Simulation summary

Compound & Space group & Case & Functional & Remark & Result \\
\hline
monoclinic LiLu₂RuO₆ & P2₁/c & - & SOGGA & doubtful: it includes the strain energy of another functional's geometry & formation energy -2.45 eV per atom \\
Mg3GeN & Pm-3m & - & DFT (PBEsol) & - & volume per atom 15.2 Å3/atom \\
ilmenite-type MgGeO₃ & - & - & DFT (r2SCAN) & - & lowest optical-branch frequency at the BZ center (negative for an imaginary mode) 210.4 1/cm; mean κ_lat (T = 300 K) 17.32 W/m-K; in-plane (⊥ c) lattice thermal conductivity at 300 K 18.63 W/m-K; phonon thermal conductivity along the c-axis at 300 K 14.70 W/m-K; mean phonon thermal conductivity κph at 300 K, excluding phonon-isotope scattering 17.81 W/m-K \\
tetragonal BaCdBiF & P4/nmm & cell parameters taken from BaMgBiF & DFT (r2SCAN) & - & calculated band-gap energy 0.52 eV \\
cubic WMnMoAl & F-43m & - & MACE-MPA-0 (machine-learned potential) & - & B0 188 GPa \\
tetragonal Na₂ZnSiS₄ & I-4 & - & DFT (PBEsol) & - & calculated minimum direct band gap 3.165 eV \\
triclinic CuAgSe₄O₁₀ & P-1 & - & MACE-MPA-0+D3(BJ) (machine-learned potential) & without LO-TO splitting & top zone-centre optical mode 752 1/cm \\
orthorhombic RhAsTe & Pmn2₁ & - & LAK & - & electronic DOS in a window of about ±0.2 eV centered on the Fermi energy 0.077 states/eV per atom \\
monoclinic ScSb₂Se₂S₂Br & C2/m & +2% [010] uniaxial strain, lateral dimensions fixed & SevenNet-0+D3(BJ) (machine-learned potential) & - & lowest optical-branch frequency at the BZ center (negative for an imaginary mode) 33.50 1/cm \\
monoclinic Y₂ScPt₆Pd₃ & C2/m & +0.75% (010) biaxial strain & DFT (r2SCAN) & - & length of lattice vector a 10.08 Å; cell length b 5.674 Å; c 7.076 Å; mass density 14.06 g/cm3; mean nearest-neighbour (NN) spacing 2.821 Å; minimum first-shell distance around Y 2.838 Å \\
orthorhombic NbAu₂ & Cmcm & - & DFT (PBEsol) & without LO-TO splitting & top zone-centre optical mode 199 1/cm \\
trigonal Sc₃C₂ & P-3m1 & at 5 GPa & r²SCAN+rVV10 & - & electronic DOS in a window of about ±0.2 eV centered on the Fermi energy 0.529 states/eV per atom \\